Simulation summary

According to HLE16, KCuTe [P-6m2, hexagonal] has a calculated energy gap of 1.84 eV.